Computed values

## V(111) surface [#229], 3.4 Å thick
GGA-PBEsol results
E_vac − EF: 4.34 eV
experiment: V (Im-3m): work function = 4.11 eV (mean of literature values)

## Hf4ZrC2N3 [#107], neutral zirconium vacancy (VZr), 50 atoms/cell
GGA-PBEsol results
density of states N(E) averaged over approximately EF ± 0.4 eV: 0.254 states/eV per atom

## Sr3SSe2(010) surface [#71], 12.3 Å thick
rSCAN results
ionization potential (IP): 4.78 eV

## CaMn2NAs [Cmcm], neutral Ca interstitial, 30-atom cell, from the pure elements
DFT-LDA results
remark: doubtful: it includes the strain energy of another functional's geometry
ΔEf: 3.11 eV

## MnCo3B2(110) surface [#42], 7.2 Å thick
HSE results
density of states N(E) averaged over approximately EF ± 0.2 eV: 0.102 states/eV per atom
spin polarization near the Fermi level: 70.07 %
maximum site-projected spin moment: 3.841 Bohr magnetons

## Cd6S2Se3Te(10-10) surface [#157], 19.3 Å thick
PBEsol+D3(BJ) results
conduction band minimum below the vacuum level: 4.59 eV

## TiNbFe4 [#216], copper substituting for iron (CuFe), 1 out of 16
DFT-LDA results
remark: doubtful: the result may owe much to the strain of another method's geometry
net magnetic moment of the simulation cell (spin only): 16.12 Bohr magnetons
maximum site-projected spin moment: 1.377 Bohr magnetons

## Sc8C3Se4O [#166], bromine substituting for selenium (BrSe) (site 1 of 2), 1 out of 8
r²SCAN results
cell parameter a: 6.966 Å
length of lattice vector c: 18.38 Å
average of the 6 shortest interatomic distances from the doping site: 2.783 Å
lattice volume change on a per-atom basis: 0.322 %

## MgAgZn2 [#119]
r2SCAN+D3(BJ) results
density of states N(E) averaged over approximately EF ± 0.2 eV: 0.221 states/eV per atom
⟨vF⟩: 11.74 10⁵ m/s

## Ca2CuFeO3S, (100) thin film, approximately 8 Å thick, with Mn on the outermost Fe sites
HSE12s results
maximum site-projected spin moment: 4.121 Bohr magnetons

## Mo3VSe7Te [#156], antimony substituting for selenium (Sb(Se)) (site 4 of 7), 1 out of 21
r²SCAN results
density of states N(E) averaged over approximately EF ± 0.4 eV: 0.216 states/eV per atom
spin polarization near the Fermi level: -12.59 %
net magnetic moment of the simulation cell (spin only): 3.542 Bohr magnetons
maximum site-projected spin moment: 1.213 Bohr magnetons

## Cs2PtCl2Br2 [#25], neutral platinum-on-bromine antisite defect (PtBr), 28 atoms/cell
HSEsol results
theoretical max. energy gap near EF: 1.708 eV
theoretical energy gap between occupied and unoccupied states: 1.708 eV
net magnetic moment of the simulation cell (spin only): 1 Bohr magnetons
maximum site-projected spin moment: 0.692 Bohr magnetons

## W3MoS5Te3 [#156], scandium substituting for tungsten (ScW) (site 1 of 3), 1 out of 9
LAK results
remark: doubtful: it includes the strain energy of another functional's geometry
ΔE_sub: -0.90 eV

## V5MoFe4 [#123]
r²SCAN results
remark: doubtful
cell parameter a: 2.981 Å
length of lattice vector c: 14.74 Å
volumetric mass density: 7.277 g/cc
nearest-neighbor distance averaged over all atoms: 2.567 Å
shortest nearest-neighbor distance: 2.559 Å

## U2Pt2In [#127], cadmium substituting for indium (CdIn), doped with 25% cadmium
GGA-PBEsol results
remark: not the ground state
density of states N(E) averaged over approximately EF ± 0.4 eV: 2.438 states/eV per atom
spin polarization near the Fermi level: 62.55 %
net magnetic moment of the simulation cell (spin only): 13.75 Bohr magnetons
maximum site-projected spin moment: 1.539 Bohr magnetons

## anti-ThCr2Si2-type La2BiO2, rhenium substituting for bismuth (ReBi), 1 out of 5
r²SCAN results
density of states N(E) averaged over approximately EF ± 0.4 eV: 0.090 states/eV per atom
spin polarization near the Fermi level: -15.15 %
net magnetic moment of the simulation cell (spin only): 3 Bohr magnetons
maximum site-projected spin moment: 2.664 Bohr magnetons

## LaAlSi2 [#164]
HISS+SOC results
density of states N(E) averaged over approximately EF ± 0.2 eV: 0.232 states/eV per atom

## AuAlS2(10-10) surface [#166], 10.2 Å thick
r²SCAN results
nearest-neighbor distance averaged over all atoms: 2.304 Å
separation of the film's two opposite outermost atomic planes: 9.551 Å
shortest nearest-neighbor distance: 2.248 Å

## WPd12 [Im-3]
r²SCAN results
cell parameter a: 7.386 Å
volumetric mass density: 12.04 g/cc
nearest-neighbor distance averaged over all atoms: 2.643 Å
shortest nearest-neighbor distance: 2.643 Å

## SrLaSi4(100) surface [#119], 8.7 Å thick
MS-PBEl results
remark: doubtful: it includes the strain energy of another functional's geometry
surface energy σ: 0.88 J/m^2

## InCuGa2O4 [#12], neutral copper vacancy (VCu), 32-atom supercell, elemental reference states
PET-OMAD-S (machine-learned potential) results
ΔEf: 0.22 eV

## Pd12AgSn3 [#123]
optB88-vdW results
density of states N(E) averaged over approximately EF ± 0.4 eV: 0.680 states/eV per atom

## ZrTiB4(11-20) surface [#191], 7.7 Å thick
HSE results
theoretical band-gap energy: 0.00 eV

## Pb4SnS4Se(010) surface [#8], 6.3 Å thick
r²SCAN results
ionization potential (IP): 4.27 eV